crystal  space group  functional  theoretical density [g/cc]  formation energy ΔE$_{cp}$ relative to the most competing phases [meV/atom]  cohesive energy [eV atom⁻¹]  measured
SnV4O12  P-1  r²SCAN  4.19  32  5.61  -
wurtzite SiC  -  r2SCAN+rVV10  3.23  -314  6.58  density = 3.2 g/cm³ (2H wurtzite, single crystal, X-ray density, X-ray diffraction); SiC (phase not stated): cohesive energy = 1250 kJ/mol